DFT results

| formula | case | functional | remark | transition level above valence band of Si (+1/0) [eV] |
|---|---|---|---|---|
| ordinary Si–Si bond with additional F in the vicinity of the interface of SiO2 with (001) silicon (model 3) | 1.6 Å deep in Si, measured from interface 1 | TASK | one site in one model; one charge is only metastable; the passivant doesn't stay bonded at the defect; the defect moves or rebonds away from this site; the same calculation in HSE06 missed its lab check | -0.17 |